At the harmonic transition-state theory on RPBE//rev-vdW-DF2 level, the reaction CH2C(O)CHC(CH2)O* → CH2CCHC(CH2)O* + O* on Sc/Si-terminated ScSi(010) (axes c < a < b) shows a log10 k_f(200 °C) in s⁻¹ of -6.0, a log10 k_f(300 °C) in s⁻¹ of -2.7 and a log10 k_f(400 °C) in s⁻¹ of -0.4.
At the r2SCAN+rVV10//rev-vdW-DF2 level, the reaction MoBr4(g) + SiH4(g) → Mo(s) + SiBr4(g) + 2 H2(g) (remark: this method missed its lab check, putting depositions too far uphill) shows a ZPE-uncorrected reaction energy (electronic energies only) of -1.91 eV, a reaction free energy ΔG(T = 200 °C, p_i = 1 bar for each gas) of -2.24 eV, a reaction free energy ΔG(T = 300 °C, p_i = 1 bar for each gas) of -2.29 eV and a reaction free energy ΔG(T = 400 °C, p_i = 1 bar for each gas) of -2.36 eV.
At the ωB97M-V//PBE0-D3(BJ) in PySCF level, the gas-phase reaction InH2(NEt2) → InH3 + EtN=CHMe (remark: not checked against measurements) shows a ΔH‡ (298 K), one step of 122.0 kJ mol⁻¹.
According to LAK + Boltzmann transport with a constant mean free path, Ca3Cu2Al7 (R-3m) (r2SCAN lattice parameters and atomic positions) (remark: the same calculation in r2SCAN missed its lab check) has a n_H(295 K) from the magnitude of the mean Hall coefficient of 4.13 ×10²² cm⁻³ and a μ_H(295 K) per nm of mean free path of 0.939 cm²/Vs.